Computed values

| Formula | Method | Remark | log₁₀(k_−1/s⁻¹), reverse step, per site with θ = 1 for each reacting adsorbate, T = 300 °C |
|---|---|---|---|
| Al(CH₃)Cl* → AlCl* + CH₃* on Mo(110) | harmonic transition-state theory on r2SCAN+rVV10//rev-vdW-DF2 | the same calculation in rev-vdW-DF2 missed its lab check on barriers | 3.4 |
| W(CH₂)(CH₃)(a) → W(CH₃)(a) + CH₂(a) at the Si-terminated WSi₂(112) surface, tetragonal polymorph | harmonic transition-state theory on r2SCAN+rVV10//rev-vdW-DF2 | the same calculation in rev-vdW-DF2 missed its lab check on barriers; the surface itself rearranges | 2.6 |
| reaction CuCl* + Al* → AlCl* + Cu* on Cu(111) | harmonic transition-state theory on optB88-vdW//rev-vdW-DF2 | the same calculation in rev-vdW-DF2 missed its lab check on barriers; the saddle is only one stage's, and another may be higher; DFT didn't follow the whole path | 5.7 |
| the reaction CH3CH* → CH3* + CH* on Si-terminated tetragonal MoSi2(112) | harmonic transition-state theory on r2SCAN+rVV10//rev-vdW-DF2 | the same calculation in rev-vdW-DF2 missed its lab check on barriers; the surface itself rearranges | -11.3 |